| Crystal | Symmetry | Method | Result |
|---|---|---|---|
| Al₂B₂O₇Sn | R32 | r2SCAN | occupation n_2p per B atom 1.0; occupied B 2p band centre relative to the VBM -5.53 eV; occupation n_2p per O atom 5.1; occupied O 2p band centre relative to the VBM -3.58 eV |
| Zr3RhPt2In2Al | Amm2 | r2SCAN | occupation n_4d per Zr atom 2.9; DOS-weighted average of E − E_F over occupied Zr 4d states -2.54 eV; occupation n_4d per Rh atom 8.4; DOS-weighted average of E − E_F over occupied Rh 4d states -2.72 eV; occupation n_5d per Pt atom 8.8; DOS-weighted average of E − E_F over occupied Pt 5d states -4.01 eV |
| NO₂Sc₃ | Immm | r2SCAN | occupation n_3d per Sc atom 1.6; DOS-weighted average of E − E_F over occupied Sc 3d states -4.20 eV; occupation n_2p per O atom 5.0; DOS-weighted average of E − E_F over occupied O 2p states -7.10 eV; occupation n_2p per N atom 4.2; DOS-weighted average of E − E_F over occupied N 2p states -4.95 eV |
| Br₆CsTa | F-43m | r²SCAN+rVV10 | occupation n_5p per Cs atom 6.0; occupied Cs 5p band centre relative to the VBM -6.63 eV; occupation n_5d per Ta atom 3.4; occupation n_4p per Br atom 5.3; occupied Br 4p band centre relative to the VBM -1.61 eV |
| CeO₆Ra₂U | Fm-3m | r²SCAN+U | occupation n_5d per Ce atom 1.2; occupied Ce 5d band centre relative to the VBM -5.26 eV; occupation n_4f per Ce atom 1.3; occupied Ce 4f band centre relative to the VBM -0.51 eV; occupation n_6d per U atom 1.6; occupied U 6d band centre relative to the VBM -5.66 eV |
| Ge₁₀Sc₁₁ | I4/mmm | r2SCAN | occupation n_3d per Sc atom 1.9; DOS-weighted average of E − E_F over occupied Sc 3d states -2.02 eV; occupation n_4s per Ge atom 1.4; DOS-weighted average of E − E_F over occupied Ge 4s states -8.78 eV; occupation n_4p per Ge atom 3.2; DOS-weighted average of E − E_F over occupied Ge 4p states -2.77 eV |
| Al₈Eu₃La | R3m | r2SCAN | occupation n_4f per Eu atom 6.8; DOS-weighted average of E − E_F over occupied Eu 4f states -0.42 eV; occupation n_3p per Al atom 2.1; DOS-weighted average of E − E_F over occupied Al 3p states -2.81 eV |
| K4La3CeS8 | R-3m | r²SCAN+rVV10 | occupation n_4f per Ce atom 1.2; occupied Ce 4f band centre relative to the VBM -0.26 eV; occupation n_3p per S atom 4.8; occupied S 3p band centre relative to the VBM -2.94 eV |
| Ca₂InIrO₆ | P2₁/c | r2SCAN | occupation n_5s per In atom 0.5; occupied In 5s band centre relative to the VBM -6.64 eV; occupation n_5p per In atom 0.7; occupied In 5p band centre relative to the VBM -4.90 eV; occupation n_5d per Ir atom 6.3; occupied Ir 5d band centre relative to the VBM -4.55 eV |
| Ca5Al2Sb6 | Pbam | r²SCAN+rVV10 | occupation n_3p per Al atom 2.1; occupation n_5s per Sb atom 1.7; occupied Sb 5s band centre relative to the VBM -9.18 eV; occupation n_5p per Sb atom 4.3; occupied Sb 5p band centre relative to the VBM -2.25 eV |
| La₇N₅P | Cmcm | r2SCAN | occupation n_5d per La atom 1.6; DOS-weighted average of E − E_F over occupied La 5d states -2.52 eV; occupation n_4f per La atom 0.2; DOS-weighted average of E − E_F over occupied La 4f states -2.43 eV; occupation n_3p per P atom 3.8; DOS-weighted average of E − E_F over occupied P 3p states -2.72 eV |
| Au₂Mn | Cmcm | r2SCAN | occupation n_3d per Mn atom 5.5; DOS-weighted average of E − E_F over occupied Mn 3d states -3.53 eV; occupation n_5d per Au atom 9.7; DOS-weighted average of E − E_F over occupied Au 5d states -4.88 eV |
| SeTeTi | P2/m | r²SCAN+rVV10 | occupation n_3d per Ti atom 2.7; DOS-weighted average of E − E_F over occupied Ti 3d states -2.66 eV; occupation n_5s per Te atom 1.8; DOS-weighted average of E − E_F over occupied Te 5s states -11.18 eV; occupation n_5p per Te atom 4.3; DOS-weighted average of E − E_F over occupied Te 5p states -2.71 eV |
| CuHf₄N₂ | Cmcm | r2SCAN | occupation n_5d per Hf atom 2.8; DOS-weighted average of E − E_F over occupied Hf 5d states -2.67 eV; occupation n_3d per Cu atom 9.6; DOS-weighted average of E − E_F over occupied Cu 3d states -3.76 eV; occupation n_2p per N atom 4.1; DOS-weighted average of E − E_F over occupied N 2p states -5.24 eV |
| CaCl₅HgK | C2/c | r²SCAN+rVV10 | occupation n_3p per K atom 6.0; occupied K 3p band centre relative to the VBM -11.30 eV; occupation n_5d per Hg atom 10; occupied Hg 5d band centre relative to the VBM -4.99 eV; occupation n_3p per Cl atom 5.7; occupied Cl 3p band centre relative to the VBM -1.14 eV |
| Zr4MoPd3 | P4/mmm | r2SCAN | occupation n_4d per Zr atom 2.9; DOS-weighted average of E − E_F over occupied Zr 4d states -2.23 eV; occupation n_4d per Mo atom 5.4; DOS-weighted average of E − E_F over occupied Mo 4d states -1.62 eV; occupation n_4d per Pd atom 9.2; DOS-weighted average of E − E_F over occupied Pd 4d states -3.81 eV |
| Au₃CuGe₄Sr₂ | P-4m2 | r2SCAN | occupation n_3d per Cu atom 9.7; DOS-weighted average of E − E_F over occupied Cu 3d states -2.90 eV; occupation n_5d per Au atom 9.6; DOS-weighted average of E − E_F over occupied Au 5d states -5.23 eV; occupation n_4s per Ge atom 1.7; DOS-weighted average of E − E_F over occupied Ge 4s states -8.44 eV |
| MnTeCl6 | C2/m | r²SCAN+U+rVV10 | occupation n_3d per Mn atom 5.2; occupied Mn 3d band centre relative to the VBM -2.73 eV; occupation n_5s per Te atom 2.0; occupied Te 5s band centre relative to the VBM -10.52 eV; occupation n_5p per Te atom 2.6; occupation n_3p per Cl atom 5.4 |
| Rh₅W | Cmmm | r2SCAN | occupation n_5d per W atom 4.7; DOS-weighted average of E − E_F over occupied W 5d states -3.68 eV; occupation n_4d per Rh atom 8.2; DOS-weighted average of E − E_F over occupied Rh 4d states -3.13 eV |
| CuInRh₂ | P4/mmm | r2SCAN | occupation n_4d per Rh atom 8.5; DOS-weighted average of E − E_F over occupied Rh 4d states -2.06 eV; occupation n_3d per Cu atom 9.7; DOS-weighted average of E − E_F over occupied Cu 3d states -2.25 eV; occupation n_5s per In atom 1.0; DOS-weighted average of E − E_F over occupied In 5s states -6.49 eV |
| CoO₁₄S₂Te₂Y₂ | P-1 | r²SCAN+U | occupation n_4d per Y atom 1.1; occupied Y 4d band centre relative to the VBM -4.07 eV; occupation n_3d per Co atom 7.2; occupied Co 3d band centre relative to the VBM -2.26 eV; occupation n_5s per Te atom 1.3; occupied Te 5s band centre relative to the VBM -8.33 eV |
| La3NiC4 | C2/m | r2SCAN | occupation n_5d per La atom 2.0; DOS-weighted average of E − E_F over occupied La 5d states -2.75 eV; occupation n_4f per La atom 0.2; DOS-weighted average of E − E_F over occupied La 4f states -2.36 eV; occupation n_3d per Ni atom 8.7; DOS-weighted average of E − E_F over occupied Ni 3d states -3.01 eV |
| ordered BaIn₀.₅Al₀.₅ | Amm2 | r2SCAN | occupation n_3p per Al atom 2.8; DOS-weighted average of E − E_F over occupied Al 3p states -1.37 eV |
| CaHPd₂Sb | Cmcm | r2SCAN | occupation n_1s per H atom 1.3; DOS-weighted average of E − E_F over occupied H 1s states -5.69 eV |
| AsBa₄Br₂Rh | P2/m | r²SCAN+rVV10 | occupation n_5p per Ba atom 6.0; occupied Ba 5p band centre relative to the VBM -13.03 eV; occupation n_4d per Rh atom 9.2; occupied Rh 4d band centre relative to the VBM -0.62 eV; occupation n_4s per As atom 1.8; occupied As 4s band centre relative to the VBM -8.53 eV |
| Ca₃Ga₄In₂ | C2/m | r2SCAN | occupation n_5s per In atom 1.1; DOS-weighted average of E − E_F over occupied In 5s states -6.21 eV; occupation n_5p per In atom 2.4; DOS-weighted average of E − E_F over occupied In 5p states -2.94 eV; occupation n_4s per Ga atom 1.2; DOS-weighted average of E − E_F over occupied Ga 4s states -6.71 eV |
| C8H2Cu2N12O | C2/c | r²SCAN+rVV10 | occupation n_2p per N atom 3.5; occupied N 2p band centre relative to the VBM -4.06 eV; occupation n_1s per H atom 0.4; occupied H 1s band centre relative to the VBM -7.72 eV |
| Bi7Ta3O18 | P1 | r2SCAN | occupation n_6s per Bi atom 1.8; occupied Bi 6s band centre relative to the VBM -8.20 eV; occupation n_6p per Bi atom 1.3; occupied Bi 6p band centre relative to the VBM -3.76 eV; occupation n_5d per Ta atom 2.3; occupied Ta 5d band centre relative to the VBM -4.16 eV |
| Ba₅SrZn₆ | Cmmm | r2SCAN | occupation n_5p per Ba atom 6.0; DOS-weighted average of E − E_F over occupied Ba 5p states -14.06 eV; occupation n_3d per Zn atom 10; DOS-weighted average of E − E_F over occupied Zn 3d states -7.21 eV |
| NpO₆Yb₂ | P4₂/mnm | r²SCAN+U | occupation n_5d per Yb atom 1.1; occupied Yb 5d band centre relative to the VBM -2.86 eV; occupation n_4f per Yb atom 13; occupied Yb 4f band centre relative to the VBM -1.24 eV; occupation n_6d per Np atom 1.6; occupied Np 6d band centre relative to the VBM -3.50 eV |
| BEuLiS₃ | Pnma | r2SCAN | occupation n_5d per Eu atom 1.4; occupation n_4f per Eu atom 6.9; occupied Eu 4f band centre relative to the VBM -0.11 eV; occupation n_2p per B atom 2.3; occupation n_3p per S atom 4.6; occupied S 3p band centre relative to the VBM -4.15 eV |
| tetragonal Br₅PbTl₃ | - | r²SCAN+rVV10 | occupation n_4p per Br atom 5.4; occupied Br 4p band centre relative to the VBM -1.70 eV |